Computed values

compound	case	method	remark	C_Q (e²qQ/h) of ¹⁷O [MHz]	ηQ
amorphous InGaZnO4 of low density (5.53 g/cm³)	O atom (bonded to 1 In, 1 Ga and 1 Zn; 2.78 Å from the defect) at an O vacancy holding two H (charge 0; as two H on metals; the missing O was bonded to 1 In and 2 Ga; nearest metals Ga at 1.6 Å, In at 2.2 Å, Ga at 2.5 Å, Zn at 2.9 Å and Ga at 3.6 Å)	r2SCAN	such values missed their lab check; a learned potential made the glass	5.32	0.43